Computed values

compound  case  theory  remark  lower limit of the common logarithm of the Ru(0001)-to-SiO2 uptake-rate ratio at 250 °C  lower limit of the common logarithm of the Ru(0001)-to-SiO2 uptake-rate ratio at 350 °C  upper limit of the log10 uptake-rate ratio Ru(0001)/SiO2 at 250 °C  upper limit of the log10 uptake-rate ratio Ru(0001)/SiO2 at 350 °C
bare ruthenium(0001) versus amorphous SiO2, OH coverage 4.1 nm⁻²  initial uptake of tricarbonyl(trimethylenemethane)ruthenium after the inhibitor N,N-dimethylaniline (100 Pa; a layer with a one-molecule gap in each cell wherever it stays), precursor supplied at 10 Pa  transition-state theory on optB88-vdW//r²SCAN+rVV10 (no better than guessing on published processes)  r2SCAN+rVV10 missed its lab check on sticking probabilities; first steps on ideal surfaces, not a film's selectivity; one patch of a glass that a learned potential made; the limits are for a further step that takes 1 s or no time; the reference surface relaxed to a lower form; the slab has a lower form; this approach missed its lab check on selectivity; uptake on Ru(0001) may be too high  4.7  4.8  6.9  8.7